{"compound": "Ir2Co5", "space_group": "R-3m", "system": "+2.25% biaxial strain in the (0001) plane", "method": "PET-OMat-S (machine-learned potential)", "energy difference ΔE with respect to the unstrained lattice [meV per atom]": 17.73, "half-trace of the in-plane stress tensor (compression negative) [GPa]": 9.811}
{"compound": "In4Ga2AlAs7", "space_group": "C2", "system": "-0.8% biaxial strain in the (001) plane", "method": "DFT (r2SCAN)", "energy difference ΔE with respect to the unstrained lattice [meV per atom]": 1.237, "half-trace of the in-plane stress tensor (compression negative) [GPa]": -0.931}
{"compound": "rock-salt tin monotelluride", "system": "-0.8% uniaxial strain along [001]", "method": "rVV10", "energy difference ΔE with respect to the unstrained lattice [meV per atom]": 1.034, "uniaxial stress (tension positive) [GPa]": -0.958}
{"compound": "yttrium gallium tin silicide YGaSnSi", "space_group": "P4/mmm, tetragonal", "system": "+1% biaxial strain in the (110) plane", "method": "MACE-MPA-0 (machine-learned potential)", "energy difference ΔE with respect to the unstrained lattice [meV per atom]": 1.409, "half-trace of the in-plane stress tensor (compression negative) [GPa]": 1.050}
{"compound": "Co-Fe compound CoFe5", "space_group": "Amm2, orthorhombic", "system": "+2.4% uniaxial strain along [100], other dimensions held", "method": "MEAM (force field)", "energy difference ΔE with respect to the unstrained lattice [meV per atom]": 6.233, "uniaxial stress (tension positive) [GPa]": 6.902}
{"compound": "C6H8N10O10", "space_group": "P-1, triclinic", "system": "+0.8% biaxial strain in the (010) plane", "method": "rVV10", "energy difference ΔE with respect to the unstrained lattice [meV per atom]": 0.149, "half-trace of the in-plane stress tensor (compression negative) [GPa]": 0.337}
{"compound": "Nb-Mo-Cu-Al compound Nb3MoCu2Al6", "space_group": "P3m1, trigonal", "system": "+1.5% shear strain between [11-20] and [0001]", "method": "SevenNet-0 (machine-learned potential)", "energy difference ΔE with respect to the unstrained lattice [meV per atom]": 0.415, "shearing stress (τ) [GPa]": 0.594}
{"compound": "wurtzite CdO", "space_group": "P63mc", "system": "+2% uniaxial strain along [11-20], other dimensions held", "method": "DFT (PBEsol)", "energy difference ΔE with respect to the unstrained lattice [meV per atom]": 2.501, "uniaxial stress (tension positive) [GPa]": 2.683}
{"compound": "sodium gallium iodide Na3GaI4", "space_group": "I4/mmm, tetragonal", "system": "+3% uniaxial strain along [110], other dimensions held", "method": "DFT (r2SCAN)", "energy difference ΔE with respect to the unstrained lattice [meV per atom]": 2.350, "uniaxial stress (tension positive) [GPa]": 0.790}
{"compound": "GeInTe3", "space_group": "R-3, rhombohedral", "system": "-4.5% biaxial strain in the (0001) plane", "method": "r²SCAN+D3(BJ)", "energy difference ΔE with respect to the unstrained lattice [meV per atom]": 43.54, "half-trace of the in-plane stress tensor (compression negative) [GPa]": -5.184}
{"compound": "Nb-In compound Nb15In", "space_group": "Pm-3m, cubic", "system": "+3% shear strain between [001] and [110]", "method": "PET-OMat-S (machine-learned potential)", "energy difference ΔE with respect to the unstrained lattice [meV per atom]": 0.465, "shearing stress (τ) [GPa]": 0.329}
{"compound": "calcium copper arsenide CaCu4As2", "space_group": "R-3m, rhombohedral", "system": "+1.2% shear strain between [11-20] and [1-100]", "method": "PET-OMat-S (machine-learned potential)", "energy difference ΔE with respect to the unstrained lattice [meV per atom]": 0.317, "shearing stress (τ) [GPa]": 0.526}